DFT results

- MgCdZnO3 in Cm, neutral Cd vacancy (site 2 of 2), 36-atom cell, from the pure elements: PBE+D3 (remark: doubtful: it includes the strain energy of another functional's geometry) defect formation energy 5.37 eV
- (010) Li2TaNbO6 surface in Amm2, 13.1 Å thick layer: DFT (PBE) ionization energy 7.76 eV
- MgCdI4, two-dimensional structure: revTPSS electron affinity 3.98 eV
- GeBi2Te4 in R-3m, two-dimensional structure, 1L nanosheet: rev-vdW-DF2 electron affinity 4.36 eV
- K4CdAs2 in R-3m: r2SCAN meta-GGA shear modulus (Hill average) 7.85 GPa, Young's modulus (Hill average) 20.27 GPa, elastic constant C11 28.94 GPa, elastic constant C12 9.45 GPa, elastic constant C13 7.42 GPa, elastic constant C33 39.54 GPa
- NiSi in Pmmn: r2SCAN meta-GGA density of states within about 0.2 eV of the Fermi level 0.255 states/eV per atom, mean Fermi velocity 6.174 10⁵ m/s
- (110) CrTiHfN3 surface in I4mm, 4.3 Å thick layer: DFT (PBEsol) net moment 0.27 μB/atom
- MnSb2Se4 in C2/m: DFT-LDA largest spin moment on one atom 4.560 μB
- WSSe in P-3m1, two-dimensional structure, 3L: LDA+SOC (remark: doubtful) electron affinity 3.92 eV
- Ge2SiN4 in Cc, Ge_Si (q = 0) defect, supercell size: 28 atoms, reference: pure elements: DFT (PBE) defect formation energy 2.22 eV
- In5N2P3 in R3m, (11-20) surface, 3.9 Å film: r2SCAN meta-GGA mean distance to the nearest neighbour 2.236 Å, distance between the film's outermost nuclei 2.934 Å, shortest distance between two atoms 2.063 Å
- In2Fe2CSe in P4mm, Sb_Se defect, 1/4 substitution: PET-OMat-S (machine-learned potential) substitution energy 0.47 eV
- (100) IrCu5 surface in C2/m, 18.8 Å thick layer: r2SCAN meta-GGA work function 5.02 eV
- shandite Co3InSnS2, S_Sn (q = 0) defect, supercell size: 28 atoms, reference: pure elements: DFT (PBEsol) defect formation energy 1.47 eV
- In3Se2S in Cm: PBE+D3(BJ) mean electron mass 0.09 m_e
- CsRbPdCl6 in F-43m: DFT (PBEsol) (remark: doubtful) hole mass (harmonic mean over directions) 1.695 m_e
- W2Se3Te in C2/m, sheet, 1 layer: DFT (PBE) hole mass (harmonic mean over directions) 0.440 m_e
- Ti2GeSi3 in C222: DFT-LDA density of states within about 0.4 eV of the Fermi level 0.374 states/eV per atom
- SrCaTi2O6 in I-42m, Bi substituting for Ca, 1 in 4: HSEsol (remark: doubtful: the cells may be in different spin or electronic states, so their differences needn't come from the stated change) calculated widest gap near the Fermi level 3.483 eV
- (100) AuIn4 surface in C2/m, 12.3 Å thick layer: r²SCAN+rVV10 density of states within about 0.2 eV of the Fermi level 0.441 states/eV per atom
- (100) In2AlSb3 surface in I-4m2, 9.1 Å thick layer: DFT (PBEsol) ionization energy 4.65 eV
- Ir2Ni, (0001) slab, roughly 13 Å in thickness, corresponding to a {111} face of the cubic parent: r2SCAN meta-GGA net moment 0.40 μB/atom
- BaSrZrTiO6 in F-43m: DFT (PBEsol) mean electron mass 0.58 m_e
- Li2Mg3As2Se in P4/mmm: PET-OMat-S (machine-learned potential) bulk modulus 51 GPa
- NiSi2 in Fm-3m, (111) surface, 6.2 Å film: DFT (PBE) (remark: doubtful: it includes the strain energy of another functional's geometry) surface energy 1.08 J/m2
- (0001) InGaO3 surface in R-3, 4.7 Å thick layer: PBE+D3 electron affinity 3.94 eV
- CdZnSn2O6 in R3: r2SCAN meta-GGA mean electron mass 0.21 m_e
- (010) NbVO5 surface in Cm, 3.7 Å thick layer: DFT (PBEsol) surface energy 0.51 J/m2
- CdAl2Se4 in Fd-3m, neutral Cd vacancy, 28-atom cell: DFT (PBEsol) mean outward shift of the defect site's first shell of neighbours -0.073 Å, largest shift of a host atom 0.083 Å
- PdNiGaAl in P4mm: DFT (PBEsol) (remark: without LO-TO splitting) top optical phonon 322 cm-1
- W7Mo in C2/m: DFT (PBEsol) density of states within about 0.4 eV of the Fermi level 0.504 states/eV per atom
- (110) PbSn4SeTe4 surface in I4mm, 12.8 Å thick layer: DFT (PBE) surface energy 0.05 J/m2